Computed values

An ordered monolayer of the phosphonic acid C12H27O3P (R-PO(OH)2 → RPO3H* + ½ H2, R = dodecyl) on bare Rh(111) was studied in rev-vdW-DF2 (remark: not checked against measurements; a small difference, which magnifies errors), where its reaction energy per added molecule (on going from 3.22 to 4.02 per nm², negative if favourable) equals -2.4 eV and its reaction energy per added molecule (on going from 4.02 to 4.60 per nm², negative if favourable) equals -2.1 eV. An inhibitor layer of p-toluidine (bound by toluidine → C7H8N* + ½ H2) on clean (0001) facet of Ru (surface cell area 1.57 nm²) was studied in r2SCAN+rVV10 (remark: this method missed its lab check on layers' densities and losses), where its reaction energy per added molecule (from 0 to 0.6 per nm²) equals -2.99 eV, its reaction energy per added molecule (from 0.6 to 1.3 per nm²) equals -2.85 eV, its reaction energy per added molecule (from 1.3 to 1.9 per nm²) equals -2.75 eV and its reaction energy per added molecule (from 1.9 to 2.5 per nm²) equals -0.28 eV.